{"compound": "orthorhombic MnGaIr2O5F3", "space_group": "Pmn21", "method": "DFT (r2SCAN)", "density ρ [g cm⁻³]": 8.06, "formation energy ΔE_cp relative to the most competing phases [meV atom⁻¹]": 48, "atomization energy per atom [eV/atom]": 4.87, "density of states at the Fermi level [per eV per atom]": 0.23}
{"compound": "hexagonal LaPt2Ge", "space_group": "P63/mmc", "method": "r2SCAN+rVV10", "density ρ [g cm⁻³]": 12.12, "formation energy ΔE_cp relative to the most competing phases [meV atom⁻¹]": 140, "atomization energy per atom [eV/atom]": 6.08, "density of states at the Fermi level [per eV per atom]": 0.45}
{"compound": "LiLaSiS4", "space_group": "I-4", "method": "DFT (r2SCAN)", "ΔE_f [eV/atom]": -1.60}
{"compound": "orthorhombic Ti2O3F2", "space_group": "Cmmm", "system": "compare: mixture", "method": "PBEsol against the same mixture", "PBEsol decomposition energy ΔE_decomp (compound minus competing-phase mixture) [meV atom⁻¹]": 16}
{"compound": "Ti4SnB4S", "space_group": "P-6m2", "method": "DFT (r2SCAN)", "ΔE_f [eV/atom]": -1.06}
{"compound": "rhombohedral FeAlO3", "space_group": "R-3", "method": "r2SCAN+U", "maximum local magnetic moment [μ_B]": 3.95, "μ_0M_s [T]": 0.00, "magnetic energy difference ΔE = E_other − E_FM (lowest-energy other order) [meV per magnetic atom]": -13, "measured": "FeAlO3 (orthorhombic, Pna21): saturation moment per atom 0.08 μB (powder, approximate, spontaneous magnetization per Fe)"}
{"compound": "Rb2AuBi", "space_group": "Cmcm", "method": "hybrid DFT (HSE06)", "mean atomic volume [Å3/atom]": 40.4}
{"compound": "hexagonal Ti3Hg2Cd3B4", "space_group": "P-6m2", "method": "DFT (r2SCAN)", "shear elastic modulus [GPa]": 43, "tensile modulus [GPa]": 113}